Calculated properties

MgLa2Sn9 (P4/mmm), Pb substituting for Sn (site 3 of 4), 1 in 18 by r²SCAN => density of states within about 0.4 eV of the Fermi level 0.470 states/eV per atom
TaSi₂ (P3₂12), Ag at the Si position, 1 in 18 by DFT-LDA => density of states within about 0.4 eV of the Fermi level 0.281 states/eV per atom
PtPd₄InGe (P4/mmm), Ag at the Pt position, 1 in 4 by GGA-PBEsol => density of states within about 0.4 eV of the Fermi level 0.355 states/eV per atom
TiCuAl₅ (R3m), Zr at the Ti position, 1 in 4 by GGA-PBEsol => density of states within about 0.4 eV of the Fermi level 0.563 states/eV per atom
anti-Th3P4-type Yb₄As₃, Lu at the Yb position, 1 in 16 by TASK => density of states within about 0.4 eV of the Fermi level 0.503 states/eV per atom
La₂Pd₃AgP₄ (C222) by vdW-DF2 => density of states within about 0.4 eV of the Fermi level 0.423 states/eV per atom
Mg₃IrAu₂ (P4/mmm), In at the Mg position (next to 4 Au, 4 Ir and 6 Mg), 1 in 12 by r²SCAN+SOC (remark: doubtful: the k-mesh, or the interpolation on it, may be too coarse) => density of states within about 0.4 eV of the Fermi level 0.280 states/eV per atom
Pd₅Zn (P-62m), neutral Pd-site vacancy (next to 9 Pd and 3 Zn), 36-atom cell by HSEsol => density of states within about 0.4 eV of the Fermi level 0.825 states/eV per atom
Nb₅Ge (Cmmm), neutral Ge-site vacancy, 24-atom cell by r²SCAN => density of states within about 0.4 eV of the Fermi level 0.842 states/eV per atom
La₃InO₃ (C2/m) by vdW-DF (remark: doubtful) => density of states within about 0.4 eV of the Fermi level 0.305 states/eV per atom
L12 Pd₃Fe (Pm-3m) by DFT-LDA => density of states within about 0.4 eV of the Fermi level 1.151 states/eV per atom, spin polarisation near the Fermi level -52.94 %, largest spin moment on one atom 3.135 μB; vs measured: ordered moment 2.7 μB (Cu3Au type, for Fe)
Ru₃RhAl₄ (I4/mmm), neutral Rh-site vacancy, 40-atom cell by GGA-PBEsol => density of states within about 0.4 eV of the Fermi level 0.607 states/eV per atom
Mn2FePd3Ni3 (R32) by HSE (remark: not the ground state) => density of states within about 0.4 eV of the Fermi level 0.314 states/eV per atom, spin polarisation near the Fermi level -33.22 %, largest spin moment on one atom 4.249 μB, energy of mixing from FePdNi and MnPdNi in the P-6m2 structure -50.20 meV/atom
Hf₂Pd₉Sn (P4/mmm), Ta at the Hf position, 1 in 4 by GGA-PBEsol => density of states within about 0.4 eV of the Fermi level 0.296 states/eV per atom
Ca₂Ni₄ZnP₃ (P-4m2), neutral Ni-site vacancy (site 2 of 3), 30-atom cell by HSE => density of states within about 0.4 eV of the Fermi level 0.338 states/eV per atom
Sr5Ga2Al3Sn (P-6m2) by DFT-LDA => density of states within about 0.4 eV of the Fermi level 0.399 states/eV per atom
α-MoB₂, Li at the Mo position, 1 in 18 by HSEsol => density of states within about 0.4 eV of the Fermi level 0.355 states/eV per atom
Hf2ZrC3 (C2/m), neutral Zr vacancy, 24-atom cell by HSE => density of states within about 0.4 eV of the Fermi level 0.271 states/eV per atom
VTaC₂ (P4mm) by r²SCAN => density of states within about 0.4 eV of the Fermi level 0.447 states/eV per atom
TiRu3Al2 (P4/mmm), neutral Ru-on-Al antisite, 24-atom cell by MVS => density of states within about 0.4 eV of the Fermi level 0.600 states/eV per atom
YB6 (Pm-3m) by GGA-PBEsol => density of states within about 0.4 eV of the Fermi level 0.120 states/eV per atom
VPt₄SSe₉ (P3m1) by rMS-RPBEl => density of states within about 0.4 eV of the Fermi level 0.261 states/eV per atom, spin polarisation near the Fermi level 49.18 %, largest spin moment on one atom 1.619 μB
MgZr₃C₂ (P6₃/mmc), neutral Ar interstitial, 36-atom cell by GGA-PBEsol => density of states within about 0.4 eV of the Fermi level 0.526 states/eV per atom
LaAg₂Al₃ (P6/mmm) by BLYP => density of states within about 0.4 eV of the Fermi level 0.345 states/eV per atom